Q: What does HSE06 hybrid DFT give for Ca4CdSe5 [R-3m, rhombohedral]?
A: The calculated Eg^dir is 3.27 eV, the calculated fundamental gap including spin–orbit effects is 2.91 eV and the calculated minimum direct band gap with spin-orbit coupling is 3.15 eV.

Q: What does HSE06 hybrid DFT give for LiTi2(AsO4)3 [R-3c, rhombohedral]?
A: The calculated Eg^dir is 4.28 eV and the calculated fundamental gap including spin–orbit effects is 4.28 eV.

Q: What does r2SCAN meta-GGA give for Hf3Pd4Bi4 [I-42m, tetragonal]?
A: The calculated Eg^dir is 0.83 eV and the calculated fundamental gap including spin–orbit effects is 0.28 eV.

Q: What does r2SCAN+rVV10 give for Cs2Tl3Br5 [C2/m, monoclinic]?
A: The calculated Eg^dir is 3.02 eV and the calculated fundamental gap including spin–orbit effects is 2.80 eV.

Task: estimate the HSE06 hybrid DFT result for LiSrCoF6 [P21/c, monoclinic].
Answer: calculated Eg^dir 4.32 eV

Task: estimate the HSE06 hybrid DFT result for BaCa(OH)2Cl2 [P3m1, trigonal].
Answer: calculated Eg^dir 6.47 eV and calculated fundamental gap including spin–orbit effects 6.42 eV

Q: What does r2SCAN+rVV10 give for C12H13Fe2NO6S2 [P-1, triclinic]?
A: The calculated Eg^dir is 2.49 eV.

Task: estimate the GW (G0W0 from r2SCAN) result for double perovskite Ba2ScNbO6 [Fm-3m].
Answer: calculated Eg^dir 4.64 eV, quasiparticle weight at the valence band maximum 0.75, QP renormalization factor Z_CBM 0.80, calculated fundamental gap including spin–orbit effects 4.61 eV and calculated minimum direct band gap with spin-orbit coupling 4.61 eV

Q: What does HSE06 hybrid DFT give for Ba2Nb2O7 [C2/m, monoclinic]?
A: The calculated Eg^dir is 5.83 eV and the calculated fundamental gap including spin–orbit effects is 5.81 eV.

Task: estimate the r2SCAN meta-GGA result for MnCr2HfS6 [R3, rhombohedral].
Answer: calculated Eg^dir 1.16 eV and calculated fundamental gap including spin–orbit effects 0.57 eV

Q: What does HSE06 hybrid DFT give for K3Zn2MnF9 [P4/mmm, tetragonal]?
A: The calculated Eg^dir is 4.42 eV.

Task: estimate the HSE06 hybrid DFT result for Fr4HgP2 [R-3m, rhombohedral].
Answer: calculated Eg^dir 1.33 eV, calculated fundamental gap including spin–orbit effects 0.96 eV and calculated minimum direct band gap with spin-orbit coupling 1.24 eV

Task: estimate the HSE06 hybrid DFT result for CsK2ScCl6 [R3, rhombohedral].
Answer: calculated Eg^dir 5.87 eV and calculated fundamental gap including spin–orbit effects 5.82 eV

Q: What does r2SCAN+rVV10 give for TlCa2PuCl8 [P2/m, monoclinic]?
A: The calculated Eg^dir is 1.00 eV and the calculated fundamental gap including spin–orbit effects is 0.85 eV.

Q: What does HSE06 hybrid DFT give for C3H5CdCl3N2 [C2/c]?
A: The calculated Eg^dir is 5.33 eV and the calculated fundamental gap including spin–orbit effects is 5.26 eV.

Q: What does HSE06 hybrid DFT give for KLiZnS2 [I-4m2, tetragonal]?
A: The calculated Eg^dir is 3.72 eV and the calculated fundamental gap including spin–orbit effects is 3.67 eV.

Task: estimate the HSE06 hybrid DFT result for GaGeSe [R-3m, rhombohedral].
Answer: calculated Eg^dir 1.02 eV and calculated fundamental gap including spin–orbit effects 0.98 eV

Task: estimate the HSE06 hybrid DFT result for LiFe2P3O10 [P21/m, monoclinic].
Answer: calculated Eg^dir 4.07 eV

Q: What does GW (G0W0 from r2SCAN) give for ZrS2 [P63mc, hexagonal]?
A: The calculated Eg^dir is 2.66 eV, the quasiparticle weight at the valence band maximum is 0.75, the QP renormalization factor Z_CBM is 0.76, the calculated fundamental gap including spin–orbit effects is 2.04 eV and the calculated minimum direct band gap with spin-orbit coupling is 2.64 eV.
Experiment gives ZrS2 (P-3m1) a band gap of 1.7 eV.

Q: What does HSE06 hybrid DFT give for Rb2NaSnOF5 [I4mm, tetragonal]?
A: The calculated Eg^dir is 4.62 eV, the calculated fundamental gap including spin–orbit effects is 4.62 eV and the calculated minimum direct band gap with spin-orbit coupling is 4.62 eV.

Q: What does HSE06 hybrid DFT give for NaHg2IO6 [R-3]?
A: The calculated Eg^dir is 2.10 eV, the calculated fundamental gap including spin–orbit effects is 2.02 eV and the calculated minimum direct band gap with spin-orbit coupling is 2.02 eV.

Task: estimate the HSE06 hybrid DFT result for C7H7NO5U [P-1, triclinic].
Answer: calculated Eg^dir 3.86 eV, calculated fundamental gap including spin–orbit effects 3.57 eV and calculated minimum direct band gap with spin-orbit coupling 3.57 eV

Task: estimate the HSE06 hybrid DFT result for Sr2MnWO6 [P21/c, monoclinic].
Answer: calculated Eg^dir 3.10 eV and calculated fundamental gap including spin–orbit effects 3.02 eV

Q: What does HSE06 hybrid DFT give for GdInTeSe [R3m, rhombohedral]?
A: The calculated Eg^dir is 0.74 eV and the calculated fundamental gap including spin–orbit effects is 0.70 eV.